Computed values

gaseous TaH, name: tantalum monohydride
functional: PBE0-D3(BJ)//ωB97X-D3(BJ)
remark: a ground state's spin is unsure
E_elec(S = 2) − E_elec(S = 1): -0.21 eV

uncovered (111) face of copper, C atom (in CH3; bonded to 3 H, and to 3 Cu of the surface) of reacted ZnMe2 (split into CH3Zn (on Cu) and CH3 (on Cu)), coverage 1.14 per nm²
functional: RPBE ΔSCF on r2SCAN+rVV10 geometries
remark: not checked against measurements; other products may be lower
core-level C 1s binding-energy shift (relative to C bonded to 3 H and Zn in gaseous ZnMe2, after adding the adsorbate-free surface's work function): -1.23 eV

aluminum phosphide (F-43m), intrinsic stacking fault (ISF) on (111), repeated every 44 Å
functional: TASK on r2SCAN geometries
remark: not checked against measurements; a shift away from the gap comes only from the repetition
calculated bandgap narrowing: -0.018 eV
VBM shift relative to the perfect crystal: 0.024 eV
conduction band minimum relative to that of the pristine bulk: 0.042 eV

reaction MoH(EtCp)* → Mo(EtCp)* + H* on Mo(110)
functional: harmonic transition-state theory on rev-vdW-DF2
remark: this method missed its lab check on barriers
log10(k1/s⁻¹), forward step, T = 200 °C: 7.1
log10(k1/s⁻¹), forward step, T = 300 °C: 8.4
log10(k1/s⁻¹), forward step, T = 400 °C: 9.2
log₁₀(k_−1/s⁻¹), reverse step, per site with θ = 1 for each reacting adsorbate, T = 300 °C: 8.7

gas-phase dissociation Zr(OiPr)4 → Zr(OiPr)3 + OiPr
functional: B2GP-PLYP-D3(BJ)//ωB97X-D3(BJ)
remark: not checked against measurements
BDE at 0 K: 5.05 eV

dissociative electron attachment to gas-phase PS2 yielding PS⁻ + S
functional: ωB97M-V//ωB97X-D3(BJ)
remark: not checked against measurements
thermodynamic threshold energy at 0 K: 1.65 eV

amorphous Ga-Zn mixed oxide with a molar Ga-to-Zn ratio of 1:5, Zn atom (neighbours O at 1.87, 1.91 and 2.00 Å; nearest metal Zn at 2.87 Å; 4.93 Å from the defect) at an O vacancy holding one H (charge 0; as H on metal; the missing O was bonded to 4 Zn; nearest metals Zn at 1.8 Å, Zn at 1.8 Å, Zn at 2.2 Å, Zn at 2.7 Å and Zn at 3.3 Å)
functional: r²SCAN
remark: not checked against measurements; a learned potential made the glass; it may ionize in a larger cell; the isotropic part lacks core polarization; this form is never the stable one in HSE06
isotropic ⁶⁷Zn hyperfine coupling constant: 14.1 MHz
principal ⁶⁷Zn hyperfine coupling constant of smallest magnitude: 13.8 MHz
⁶⁷Zn hyperfine principal value (intermediate in magnitude): 14.1 MHz
zinc-67 principal hyperfine parameter A of largest magnitude: 14.4 MHz

a-SiO2 terminated by OH at an areal density of 4.1 nm⁻², band of the Si-O stretch of OH bonded to Si (mixed with the bend of OH bonded to Si; the higher in wavenumber of 2 such; one mode per cell) at the reacting site after the step O-H* + SiMe3Cl → O-SiMe3* + HCl, 1.5 nm² cell
functional: PBEsol
remark: such values missed their lab check in r2SCAN+rVV10; one small patch, and a learned potential made the glass; the product may have lower forms
harmonic frequency: 984 cm-1

unsupported (111) nanosheet comprising 6 cationic layers of orthorhombic Pca21-Hf0.5Zr0.5O2, polar axis c, Hf and Zr in alternate planes, with 1 × (OH⁻ added on the positive face and H⁺ added on the negative face) per 45 Å² cell
functional: r2SCAN+rVV10
remark: not checked against measurements
mean cation–O bond length for 2-coordinate O on the negatively polarized surface: 2.00 Å
mean Bader charge on O atoms coordinated to 2 cations on the negatively poled surface: -1.27 e
mean cation–O bond length for 3-coordinate O on the negatively polarized surface: 2.15 Å
mean Bader charge on O atoms coordinated to 3 cations on the negatively poled surface: -1.34 e
mean cation–O bond length for 4-coordinate O on the negatively polarized surface: 2.18 Å
mean Bader charge on O atoms coordinated to 4 cations on the negatively poled surface: -1.33 e

the gas-phase dissociative electron attachment e⁻ + GeCl2(NEt2) → GeCl2 + NEt2⁻
functional: PBE0-D3(BJ)//ωB97X-D3(BJ)
remark: not checked against measurements
thermodynamic threshold energy at 0 K: 0.65 eV

tungsten carbide (P-6m2), freestanding 0.44-nm-thick (11-20)-oriented thin film, 3 atomic layers
functional: PBEsol on rescaled r2SCAN geometries
remark: functionals differ widely on its moments
N(EF): 0.867 states/(eV atom)

normal spinel magnesium aluminate, Ba atom occupying a Mg lattice site
functional: DD-RSH-CAM
nearest-neighbour Ba–O distance, charge state 0: 2.25 Å
off-centre displacement of the Ba atom at charge 0: 0.01 Å

Si–O bond scission in SiF3-OSiH3, a molecular model of SiO2, via acidic hydrolysis with H3O⁺ in water, 3 further explicit waters, etchant at 1 mol/L, associative path
functional: r2SCAN-D4/SMD//B3LYP-D4
remark: this method missed its lab check; probably too high, as the hydronium must stay beside the bond
ΔG‡(25 °C, largest rise from reactants or any earlier minimum): 60.6 kJ mol⁻¹
log10 of the per-bond transition state theory rate in s⁻¹ at 25 °C in 1 M etchant: 2.2

gas-phase ion-pair formation e⁻ + SiBr(OMe)3 → SiBr(OMe)2⁻ + OCH3⁺ (rearranged) + e⁻
functional: B2GP-PLYP-D3(BJ)//ωB97X-D3(BJ)
remark: not checked against measurements
thermodynamic threshold energy at 0 K: 10.23 eV

a-HfO2 with an OH site density of 6.7 sites/nm², reaction Ru(tmm)(CO)3 → Ru(tmm)(CO)2* + CO (Ru(tmm)(CO)3 = tricarbonyl(trimethylenemethane)ruthenium) at a full inhibitor layer of trimethoxy(propyl)silane (bound by Si(nPr)(OMe)3 + H* → SiC5H13O2* + CH4O; 2.5 per nm²), less one molecule per cell,, 1.19 nm² cell, gas at 10 Pa
functional: transition-state theory on rev-vdW-DF2//r2SCAN+rVV10
remark: not checked against measurements; one patch of a glass that a learned potential made; with estimated vibrations
base-10 logarithm of the unimolecular rate constant from the adsorbed state in s⁻¹ at 250 °C: -7.6

amorphous-phase Hf2Si2O5N2, reaction Hf-O + H2O → Hf-OH + H-O of one molecule with one Hf-O bond, at one 2.11 Å bond picked as typical, with the attacked Hf bonded to 4 O and 2 N, and the leaving O to 1 Si and 2 Hf at angles of 97° and 100° to the bond
functional: r2SCAN+rVV10
remark: this method missed its lab check on reaction energies; a learned potential made the glass; other bonds change too; the search is unsure in glasses with a metal; the attacked bond doesn't fully break
energy change on reaction, starting from the free gas and the gas-free glass (negative when favoured): -0.07 eV

clean (110) facet of W, bis(tert-butylimido)bis(dimethylamido)molybdenum adsorbed on a full inhibitor layer of acetylacetone (enol) (bound by Hacac → C5H7O2* + ½ H2; 2.7 per nm²), less one molecule per cell,, 1.48 nm² cell
functional: rev-vdW-DF2//r2SCAN+rVV10
remark: not checked against measurements; the inhibitors move aside, over an unknown barrier
adsorption energy for molecular (undissociated) adsorption, negative if favourable: -0.19 eV

decomposition of NH3* to NH2* + H* over Rh(111) in the presence of coadsorbed cyclopentadienyl (Cp) at 1.9 nm⁻², 1.57 nm² cell
functional: rev-vdW-DF2
remark: this method missed its lab check on clean surfaces' barriers
forward barrier Ea,fwd, referenced to the adsorbed reactant: 1.27 eV
transition-state energy relative to the separately adsorbed products: 1.19 eV
transition-state energy referenced to the vapor-phase reactant: 0.38 eV

SiHCl3 + Al(CH3)3 → SiHCl2CH3 + Al(CH3)2Cl (gas-phase ligand exchange)
functional: transition-state theory with Eckart tunneling on PW6B95-D3(BJ)//ωB97X-D3(BJ)
remark: not checked against measurements
log10 of the high-pressure-limit rate constant (cm³ molecule⁻¹ s⁻¹) at 100 °C: -23.4
log10 of the high-pressure-limit rate constant (cm³ molecule⁻¹ s⁻¹) at 200 °C: -21.7
log10 of the high-pressure-limit rate constant (cm³ molecule⁻¹ s⁻¹) at 300 °C: -20.5
log10 of the high-pressure-limit rate constant (cm³ molecule⁻¹ s⁻¹) at 400 °C: -19.6

gaseous GeH3(OH), name: hydroxygermane
functional: ωB97M-V//ωB97X-D3(BJ)
energy of the relaxed cation relative to the cation at the neutral geometry: -0.36 eV

lone Na adatom on a suspended 1H-MoS2 sheet, one layer thick, strained 2% in biaxial tension, with two nearest S vacancies on opposite surfaces
functional: rev-vdW-DF2 on r2SCAN+rVV10 geometries
remark: not checked against measurements
activation energy for penetration of the sheet from the site where it lands: 5.02 eV

otherwise H-covered 4H-SiC(0001) with bilayer steps, reaction BH3(g) → BH2* + H* (dissociative adsorption) at two neighbouring atoms of a step's edge (bare C and bare C), 2.62 nm² cell
functional: rev-vdW-DF2//r2SCAN+rVV10
remark: r2SCAN+rVV10 missed its lab check on barriers; a spin crossing wasn't calculated
activation energy from the adsorbed state: -0.01 eV
ETS relative to separated reactants: -0.84 eV
ΔE‡_rev: 3.61 eV

Al substituting for one Si atom at a depth of 6.1 Å in Si-terminated CoSi2(111)
functional: RPBE on rescaled rev-vdW-DF2 geometries
remark: the same calculation in rev-vdW-DF2 missed its lab check on pure metals; the thin clean slab is slightly more stable with its upper planes slid
substitution energy of Al for Si relative to bulk Al and bulk Si: 0.12 eV

gas-phase NH3 activation by IrCl(CO)2 through oxidative addition to yield IrH(NH2)Cl(CO)2
functional: ωB97X-D3(BJ)
product N-H distance for the bond that was broken: 3.03 Å
MBO(N···H) for the cleaved bond in the product: 0.06
product Ir-N bond length (bond formed by the reaction): 1.93 Å
Mayer bond index for the Ir-N bond formed in the product: 1.03
product Ir-H bond length (bond formed by the reaction): 1.56 Å
Mayer bond index for the Ir-H bond formed in the product: 0.89